Computed values

PBE predicts that the (10-10) face of hexagonal CoAl in P63/mmc (9.3-Å-thick slab) (remark: doubtful: the cells may differ in a second way, such as a distortion that only some of them made, so their differences needn't come from the stated change) has a density of electronic states g(E) within roughly 0.4 eV on either side of the Fermi level of 0.907 states/eV per atom, a spin polarization near EF of -22.87 % and a maximum spin magnetic moment on a single atom of 0.601 μ_B. optB88-vdW gives a neutral C vacancy (next to 3 Nb and 3 Ti) in TiNb3Al2C2 in P3m1 (32-atom cell) a density of electronic states g(E) within roughly 0.4 eV on either side of the Fermi level of 0.488 states/eV per atom. LDA gives V substituting for Ta in TaWS3Se in P3m1 (1 in 4) a density of electronic states g(E) within roughly 0.4 eV on either side of the Fermi level of 0.367 states/eV per atom, a M_tot per cell of 0.001 μ_B and a maximum spin magnetic moment on a single atom of 0.001 μ_B. r2SCAN predicts that a substitutional lithium impurity at the silver site (Li_Ag) (next to 4 Ag and 8 In) in tetragonal Ag3In2Sn in P4/mmm (8.33% Li doping) has a density of electronic states g(E) within roughly 0.4 eV on either side of the Fermi level of 0.322 states/eV per atom. PBE gives a neutral Hf vacancy in HfZrC2 in Pmmn (32-atom cell) a density of electronic states g(E) within roughly 0.4 eV on either side of the Fermi level of 0.249 states/eV per atom. r2SCAN predicts that C substituting for N (next to 2 Ta and 4 W) in TaWN2 in Pmm2 (8.33% C) has a density of electronic states g(E) within roughly 0.4 eV on either side of the Fermi level of 0.342 states/eV per atom. LDA predicts that a neutral missing silicon atom (V_Si) (next to 4 Ge) in trigonal Si3CGe2 in P3m1 (supercell size: 24 atoms) has a density of electronic states g(E) within roughly 0.4 eV on either side of the Fermi level of 0.234 states/eV per atom. r²SCAN+rVV10 predicts that a substitutional scandium impurity at the titanium site (Sc_Ti) in 1T-TiS2 in P-3m1 (biaxial ε∥ = +3% on (0001), 25% Sc) has a density of electronic states g(E) within roughly 0.4 eV on either side of the Fermi level of 0.229 states/eV per atom. PBEsol predicts that a substitutional tin impurity at the titanium site (Sn_Ti) in osbornite (TiN) (1/16 substitution) has a density of electronic states g(E) within roughly 0.4 eV on either side of the Fermi level of 0.385 states/eV per atom. r2SCAN predicts that a neutral Si vacancy (next to 4 Ge, 2 Si, 4 Ti and 2 W) in WTi3Si3Ge in Pm (32-atom cell) has a density of electronic states g(E) within roughly 0.4 eV on either side of the Fermi level of 0.635 states/eV per atom. LDA predicts that a neutral missing copper atom (V_Cu) in rhombohedral CuAl7 in R-3m (supercell size: 32 atoms) has a density of electronic states g(E) within roughly 0.4 eV on either side of the Fermi level of 0.378 states/eV per atom. r²SCAN+rVV10 predicts that a neutral O interstitial in VIr3 in Pm-3m (32-atom cell) has a density of electronic states g(E) within roughly 0.4 eV on either side of the Fermi level of 0.589 states/eV per atom. LDA gives orthorhombic CuInSnO4 in Imma a density of electronic states g(E) within roughly 0.4 eV on either side of the Fermi level of 0.226 states/eV per atom and a maximum spin magnetic moment on a single atom of 0.002 μ_B. PBEsol predicts that a substitutional calcium impurity at the lanthanum site (Ca_La) (next to 8 La, 2 Pb and 2 Sn) in tetragonal La6PbSn in P4/mmm (16.7% Ca doping) has a density of electronic states g(E) within roughly 0.4 eV on either side of the Fermi level of 1.220 states/eV per atom. r2SCAN predicts that Th2AsPTe2 in P-4m2 has a density of electronic states g(E) within roughly 0.4 eV on either side of the Fermi level of 0.239 states/eV per atom, a VRH shear modulus G of 37.65 GPa, a polycrystalline Young's modulus (Hill) of 97.33 GPa, an E_mix (ref. ThAsTe and ThPTe, both P4/nmm) of 4.945 meV/atom, a Poisson's ratio (Hill) of 0.292 and a polycrystalline longitudinal sound velocity of 3.906 km s⁻¹. MS2 gives a substitutional arsenic impurity at the phosphorus site (As_P) in tetragonal CsMn2P2 in I4/mmm (25% As doping) a density of electronic states g(E) within roughly 0.4 eV on either side of the Fermi level of 0.470 states/eV per atom, a spin polarization near EF of -48.55 %, a M_tot per cell of 7.968 μ_B and a maximum spin magnetic moment on a single atom of 2.049 μ_B.